{"compound": "potassium hexafluoroarsenate", "space_group": "R3̄, #148", "system": "(101̄1) face, terminated by a half-occupied layer of K over F", "method": "DFT (r2SCAN)", "calculated surface electronic gap [eV]": 6.55}
{"compound": "nickel diphosphate", "space_group": "C2/m, #12", "method": "r2SCAN+U", "E_form [eV per atom]": -2.1}
{"compound": "Ba₃Ti₄O₉", "space_group": "C2, #5", "system": "(001) face, terminated by Ti over 3 O", "method": "r2SCAN+U", "sphere-integrated magnetic moment of the topmost titanium atoms [μ_B]": 0.38}
{"compound": "Cu2GeTe3", "space_group": "Imm2", "system": "Cu and Ge on each other's sites, charge: 0", "method": "r2SCAN+rVV10", "energy cost of swapping two nearby atoms [eV]": 0.96}
{"compound": "Co2Mn0.25Ti0.75Sn", "space_group": "Fm-3m", "system": "random alloy", "method": "DFT (r2SCAN)", "average magnitude of the local Co spin moment (atomic spheres) [μ_B]": 1.18, "average magnitude of the local Ti spin moment (atomic spheres) [μ_B]": 0.29, "average magnitude of the local Mn spin moment (atomic spheres) [μ_B]": 3.61}
{"compound": "ZrTeSe", "space_group": "P3m1", "method": "r2SCAN+rVV10", "out-of-plane distance between a layer's outermost nuclei [angstrom]": 3.31, "relaxation strain of the exfoliated layer [%]": 0.2, "interlayer spacing in the crystal [angstrom]": 6.49, "closest interlayer contact distance [angstrom]": 3.88}
{"compound": "Ba₃NF₃", "space_group": "P2₁/m, #11", "system": "oxygen incorporated on the nitrogen sublattice, in equilibrium with the phases into which the crystal would decompose", "method": "r2SCAN with HSE06 band edges", "defect formation energy ΔH_D,q (q = +1, E_F = E_V) [eV]": -1.29, "defect formation energy ΔH_D,q (q = 0, E_F = E_V) [eV]": 0.97}
{"compound": "MgCrO4", "space_group": "C2/m", "system": "(001) surface, ending in O over Cr, from the bulk band edges", "method": "DFT (r2SCAN)", "E_vac − E_CBM [eV]": 5.6}
{"compound": "CsLiHgTe₂", "space_group": "I4̄m2, #119", "system": "native tellurium interstitial", "method": "r2SCAN+rVV10 with HSE06 band edges", "E_ZPL (electron capture, initial charge +1) [eV]": 1.15, "reorganization energy for electron capture by the q = +1 defect [eV]": 0.46, "⟨ħω⟩ (e⁻ capture, initial q = +1) [meV]": 15, "lower-bound Huang-Rhys factor for capture of an electron by the defect with charge +1": 30.6, "classical nonradiative multiphonon (NMP) barrier for electron capture in charge state +1 [eV]": 0.25, "free-to-bound emission peak (radiative electron capture, initial q = +1) [eV]": 0.69}
{"compound": "Cu2GaAlS4", "space_group": "I-4", "system": "(101) surface, ending in S over Ga, S and Al, from the bulk band edges", "method": "DFT (r2SCAN)", "VBM depth below vacuum [eV]": 5.5}
{"compound": "brownmillerite Ca₂MnAlO₅", "method": "r2SCAN+U", "magnetic polarization J [T]": 0.43, "spin polarisation at the Fermi level [%]": 100}
{"compound": "SrBi₆O₄(PO₄)₄", "space_group": "P1̄, #2", "system": "(001) face, terminated by Bi over O, from the bulk band edges", "method": "DFT (r2SCAN)", "VBM depth below vacuum [eV]": 6.1}
{"compound": "Ge7Si25", "space_group": "P1", "system": "Si vacancy, site 1a at 0.87 0.88 0.13", "method": "r2SCAN with HSE06 band edges", "remark": "further charges may be stable", "number of singly occupied orbitals in the 0 charge state": 0.00, "number of singly occupied orbitals in the -1 charge state": 1, "number of singly occupied orbitals in the -2 charge state": 0.00}
{"compound": "MgCdSi2As4", "space_group": "I-4", "system": "O on As's site", "method": "r2SCAN with HSE06 band edges", "number of singly occupied orbitals in the +1 charge state": 0.00, "number of singly occupied orbitals in the 0 charge state": 1, "number of singly occupied orbitals in the -1 charge state": 0.00}
{"compound": "Y₃Cu₄Ge₄", "space_group": "Immm, #71", "system": "(100) face, terminated by Y₃Cu₄Ge₄ over Y₃Cu₄Ge₄", "method": "DFT (r2SCAN)", "work function [eV]": 4.1}
{"compound": "Li(XeF₂)₃(AsF₆)", "space_group": "P2₁, #4", "method": "r2SCAN+rVV10", "mean atomic volume [Å³ per atom]": 17}